First-principles data

hexagonal TiB₂ (#191), Fe_B defect by optB86b-vdW on r2SCAN geometries (remark: not checked against measurements; may not be converged with the cell's size) -> Fe impurity formation energy, referenced to bulk Fe and bulk B 4.77 eV
hexagonal Ru (#194), defect pair formed by two off-centre Cl-on-Ru substitutionals, 96-site supercell, 4.21 Å apart on lattice sites 4.27 Å apart, no shared host neighbours, each Cl beside 3 Ru by r²SCAN (remark: this method missed its lab check on indium's pairs in Cu and Ag; may include binding to the vacancy beside Cl) -> binding energy (positive for attraction) 0.050 eV
tetragonal (P42/nmc) ZrO₂:Sc with Sc at a cation-site fraction of 12.5% and compensating V_O at an O-site fraction of 3.12%, polar-phase (111) in-plane lattice, ε_∥ = 0%, this phase in its lowest-energy epitaxial orientation, single quasirandom Zr₂₈Sc₄O₆₂ supercell by HSE06 on r2SCAN+rVV10 geometries (remark: the same calculation in r2SCAN+rVV10 missed its lab check; the polar phase is strongly distorted) -> ΔE relative to the polar Pca2_1 film -2.2 meV per formula unit
amorphous InGaZnO₄ quenched at 3 K/ps, O atom (bonded to 1 In, 1 Ga and 2 Zn at 1.92 to 2.23 Å), pristine structure from quench run 6 by LAK on r2SCAN geometries (remark: such values missed their lab check; a learned potential made the glass) -> C_Q (e²qQ/h) of ¹⁷O 2.81 MHz
CoSi₂(111) with an Si-Co-Si surface trilayer, originally bare, with an adsorbed I density of 0.9 atoms nm⁻², 1.10 nm² surface cell by r2SCAN+rVV10 -> work function (WF) 5.09 eV, Φ(modified) − Φ(unmodified) -0.24 eV
rhodium (111) surface, bare before adsorption, with 1.3 × 10¹⁴ Br atoms/cm² adsorbed, reaction HBr(g) → Br(surface) + 1/2 H2(g), 0.75 nm² surface cell by r2SCAN+rVV10 (remark: this method missed its lab check; its electronic state is in doubt; r2SCAN+rVV10's magnetism here may be an artefact) -> mean differential reaction energy over the range from zero to this coverage -1.90 eV
hydroxyl-covered monoclinic ZrO₂(1̄11) with a bridging OH density of 4.5 × 10¹⁴ cm⁻², surface O atom (bonded to Zr, and to Si of the adsorbate; 0.4 Å above the adsorbate-free surface's top heavy atom) beside the adsorbed product of the step O-H* + SiH2Cl2 → O-SiH2Cl* + HCl, surface concentration Γ = 0.75 nm⁻² by r2SCAN on r2SCAN+rVV10 geometries (remark: the product may have lower forms) -> Bader effective charge of oxygen in the ground state -1.47 e, Bader charge on O in the core-hole state, including the charge of the hole -0.85 e
CuAu-I ordered In₀.₅Ga₀.₅As (#115), V_Ga-S_As, In and Ga in alternate (001) planes (the real alloy is mostly random), charge -2, Cs symmetry, local vibrational mode: the 2nd highest of 2 by PBEsol at r2SCAN's lattice -> harmonic mode frequency ω (64-site supercell, Brillouin zone sampled at one point) 277 cm^-1
a-SiO_x with x = 1.5 (simulation cell: Si₄₄O₆₆), one NH3 molecule, transition-state structure in one cell's limiting constriction, whose centre lies 2.77 Å from the nearest atom of the undistorted network, shortest contact 2.32 Å from guest H to host O by r2SCAN+rVV10 (remark: the glass is a bond-switching model; for the intact gas, which may also react with the glass; the gas only turns or shifts at the saddle; one of the path's saddles is unconfirmed, so the barrier may be too low) -> highest harmonic vibrational wavenumber of the guest in the rigid glass 3620 cm^-1, 2nd highest harmonic eigenfrequency of the guest with the glass immobilised 3610 cm^-1, 3rd highest harmonic frequency from the guest-only partial Hessian 3470 cm^-1, guest harm. vib. freq. (4th highest, glass fixed) 1640 cm^-1, guest harm. vib. freq. (5th highest, glass fixed) 1600 cm^-1, guest harm. vib. freq. (6th highest, glass fixed) 970 cm^-1
the aqueous cleavage of the Si-P bond of SiF3-PH2 (a cluster model of phosphorus-doped silicon) by HF, 3 further explicit waters, etchant at 1 mol/L, associative path by DLPNO-CCSD(T)/CBS//B3LYP-D4 plus ωB97M-V/SMD solvation (remark: this method missed its lab check) -> Gibbs energy change ΔG for forming the prereaction complex from the separated reactants at 25 °C 39.0 kJ/mol, Gibbs energy change at 25 °C on going from the separated reactants to transition state 1 (Si-F formation accompanied by 2 H transfers) 43.6 kJ/mol, ΔG for forming the first intermediate, an adduct, from the separate reactants at 25 °C 13.0 kJ/mol, relative Gibbs energy of TS2 (2 H transfers, 25 °C, separated reactants = 0) 42.7 kJ/mol, Gibbs energy ΔG of the 2nd intermediate (addition complex) relative to the infinitely separated reactants at 25 °C -22.4 kJ/mol, G(TS3, Si-O forming) − G(separated reactants) at 25 °C -11.9 kJ/mol
In-Ga-Zn oxide (amorphous, 1:3:6 metal atomic ratio), Zn atom (with a share of the trapped electrons; neighbours O at 1.95, 2.01 and 2.04 Å; nearest metal In at 2.60 Å; 4.8 Å from the defect) at interstitial H (charge -1; as a hydroxyl; nearest metals Ga at 2.5 Å, Zn at 2.7 Å, Ga at 2.8 Å, Zn at 2.9 Å and In at 2.9 Å) by r2SCAN ΔSCF (remark: not checked against measurements; a learned potential made the glass; metals trap two of the electrons, and in HSE06 such forms are almost never as stable as charge +1; includes a lasting rearrangement of the glass; without the cell's charged background, about 0.2 eV higher per unit of positive charge) -> Zn 2p core-level binding energy shift relative to the Zn average in the defect-free film 0.03 eV
bare W(100), one impact of a neutral 25 eV He atom, incident along the normal, on a line that passes 0.55 Å from W at the top and 1.49 Å from W 1.5 Å below the top, slab at 0 K, at the moment of the greatest force on the projectile by r2SCAN+rVV10 on r2SCAN geometries (remark: not checked against measurements; one trajectory, not a mean) -> PE vs. resting slab + distant projectile 18.49 eV
RuO(OH)* dissociation into RuO* and OH* on the Al/Ru-terminated RuAl(110) surface by rev-vdW-DF2 (remark: this method missed its lab check) -> transition-state energy relative to the adsorbed reactant 0.60 eV
first transition state in the aqueous cleavage of the Si-Ge bond of Si(OH)-Ge at a corner of a ten-atom cage cut from silicon and capped with H, as on a (111) face, with Si elsewhere (a cluster model of SiGe) by OH⁻, 3 further explicit waters, etchant at 1 mol/L, direct path with no adduct; at this point: Si-O forms, Si-Ge breaks and H transfer by ωB97M-V/SMD//B3LYP-D4 -> Wiberg index of the scissile Si–Ge bond to the leaving group 0.86, IAO charge on the central Si atom 0.67 e, q_IAO(leaving Ge) -0.01 e, Wiberg bond index of the forming Si–O bond 0.15
the product complex of the gas-phase ligand exchange GaF3 + SiH(CH3)3 → GaHF2 + SiF(CH3)3, singlet by ωB97X-D3(BJ) -> gallium–fluorine distance for the bond that the reaction cleaves 2.07 angstrom, Ga–F Mayer BO (bond cleaved in the reaction) 0.29, silicon–hydrogen distance for the bond that the reaction cleaves 4.45 angstrom, Si–H Mayer BO (bond cleaved in the reaction) 0.00, r(Ga–H) for the bond made in the reaction 1.54 angstrom, Mayer bond order of the Ga–H bond formed in the reaction 0.97
amorphous gallium zinc oxide with an atomic Ga:Zn ratio of 1:2, O atom (bonded to 1 Ga and 3 Zn; 3.37 Å from the defect) at interstitial H (charge +1; as a hydroxyl; nearest metals Ga at 2.2 Å, Ga at 2.4 Å, Zn at 2.5 Å, Zn at 2.7 Å and Zn at 2.9 Å) by r²SCAN (remark: such values missed their lab check; a learned potential made the glass) -> C_Q (e²qQ/h) of ¹⁷O -0.92 MHz, η_Q 0.58
hydrogenated silicon-rich silicon nitride (SRN, a-SiN:H, H atomic fraction 13%) represented by Si₅₂N₅₆H₁₆, reaction Si-Si + HCl → Si-Cl + H-Si of one molecule with one Si-Si bond, typical-bond average, N = 3 by rev-vdW-DF2 on r2SCAN+rVV10 geometries (remark: the same calculation in r2SCAN+rVV10 missed its lab check on reaction energies; the glass is a bond-switching model; many such bonds gave no path; at some sites the attacked bond doesn't fully break) -> reaction energy relative to the gas-phase molecule and the pristine glass (negative = exothermic) 0.96 eV
the aqueous cleavage of the Si-Si bond of SiH-Si at a corner of a ten-atom cage cut from silicon and capped with H, as on a (111) face (a cluster model of silicon) by acid hydrolysis with H3O⁺, 3 further explicit waters, etchant at 1 mol/L, direct path with no adduct by LC-ωPBE-D3(BJ)/SMD//B3LYP-D4 (remark: this method missed its lab check; the change with temperature is unreliable; probably too high, as the hydronium must stay beside the bond) -> common logarithm of the transition-state theory (TST) rate per bond per second in 1 molar etchant at 80 °C -19.0, common logarithm of the transition-state theory (TST) rate per bond per second in 1 molar etchant at 160 °C -14.9
acid hydrolysis of the Zr–O bond in the ZrO₂ cluster model Zr(OH)₃-OZr(OH)₃ by aqueous H₃O⁺, 3 extra explicit H2O, [etchant] = 1 M, hydrolysis pathway by ωB97M-V/SMD//B3LYP-D4 (remark: this method missed its lab check; includes the metal's uptake of water; the metal may hold too few waters; forms with a further bridge, which can be much lower, were left out) -> Gibbs energy change ΔG for forming the prereaction complex from the separated reactants at 25 °C -110.0 kJ/mol, activation free energy ΔG‡ for breaking the Zr-O bond at 25 °C (referenced to infinitely separated reactants) -56.4 kJ/mol
gaseous Os(C5H4Br)(C5H5) (C5H4Br has SMILES Brc1ccc[cH-]1), from the crystalline phase in P21/m with Z_prim = 2, hypothetical structure borrowing the Ru analogue's packing by rev-vdW-DF2 -> μ 1.97 D, lowest harmonic vibrational wavenumber 29 cm^-1, mean Os-C bond length 2.193 angstrom
a Ga vacancy with added H near the interface of pseudomorphic Al0.25Ga0.75N on GaN(0001), 4.2 Å into the Al0.25Ga0.75N from interface 1, the Ga face, (0001), of GaN against Al0.25Ga0.75N by r²SCAN (remark: one site in one model; not checked against measurements) -> binding energy (positive if bound) relative to interstitial H 5.0 Å into the Al0.25Ga0.75N (Fermi level at mid-gap of GaN) 3.60 eV, binding energy (positive if bound) relative to interstitial H 5.0 Å into the Al0.25Ga0.75N (Fermi level at the CBM of GaN) 3.93 eV
bare tetragonal SrTiO3(001), SrO-ended, ordered monolayer of the thiol C10H5F17S (R-SH → RS* + H*, R = 1H,1H,2H,2H-perfluorodecyl, H* on a surface anion), grafting density 2.2 molecules/nm², 2 per simulation cell by rev-vdW-DF2 (remark: this kind of calculation missed its lab check) -> monolayer height, measured from the uncoated surface's highest atom to the molecules' highest atom with H omitted 10.7 angstrom
extra hydrogen atom in an interstitial position near the boundary between Al₂O₃ (amorphous) and WSe₂ (monolayer), 0.4 Å into the monolayer WSe2 from interface 2, bonded to 1 O at charge +1, bonded to 1 Al at charge -1, Fermi level at the VBM of monolayer WSe2, against H2 molecules by r2SCAN+rVV10 (remark: one site in one model; includes a wider rearrangement of the stack; not converged with the cell's size; its depth differs with its charge; not checked against measurements) -> formation energy for a defect charge of +1 -0.27 eV
gas-phase abstraction Ti(CH3)2Cp2 + O → Ti(CH2)(CH3)Cp2 + OH by ωB97X-D3(BJ) -> ΔS‡(298 K, 1 bar) from separated reactants on the triplet surface -118.3 J/(mol K), zero-point correction to the triplet barrier height measured from the separated reactants -11.9 kJ/mol